{"compound": "PdSbTe", "space_group": "P213", "system": "(201) surface", "method": "r2SCAN meta-GGA", "surface formation energy [J m-2]": 0.58}
{"compound": "BaNiSn3", "space_group": "I4mm", "system": "(100) slab, no spin", "method": "r²SCAN+rVV10", "surface formation energy [J m-2]": 0.79}
{"compound": "Hf2S", "space_group": "P63/mmc", "system": "(10-10) slab", "method": "r2SCAN meta-GGA", "surface formation energy [J m-2]": 1.18}
{"compound": "Be", "space_group": "P63/mmc", "system": "(10-10) surface", "experiment": "Be (hcp, P63/mmc): mean surface energy = 1 J/m²", "method": "r2SCAN meta-GGA", "surface formation energy [J m-2]": 1.97}
{"compound": "Nb5Si3", "space_group": "I4/mcm", "system": "(112) surface", "method": "DFT (PBE)", "surface formation energy [J m-2]": 2.26}
{"compound": "Zr5Sn4", "space_group": "P63/mcm", "system": "(10-10) slab", "method": "r2SCAN meta-GGA", "surface formation energy [J m-2]": 1.42}
{"compound": "CaLuPd2", "space_group": "Fm-3m", "system": "(331) slab", "method": "r2SCAN meta-GGA", "surface formation energy [J m-2]": 1.00}
{"compound": "KNi2As2", "space_group": "I4/mmm", "system": "(103) slab, no spin", "method": "r2SCAN meta-GGA", "remark": "perhaps lowered by a distortion", "surface formation energy [J m-2]": 0.54}
{"compound": "LiPdZn", "space_group": "Cmmm", "system": "(130) slab", "method": "r2SCAN meta-GGA", "surface formation energy [J m-2]": 1.03}
{"compound": "Li2Ca3Rh7", "space_group": "R-3m", "system": "(10-11) slab", "method": "r2SCAN meta-GGA", "surface formation energy [J m-2]": 1.43}
{"compound": "CsAl7", "space_group": "R-3m", "system": "(0001) slab", "method": "DFT (PBE)", "surface formation energy [J m-2]": 0.39}
{"compound": "AlB2-type BaGa2", "space_group": "P6/mmm", "system": "(0001) surface", "method": "DFT (PBE)", "surface formation energy [J m-2]": 0.73}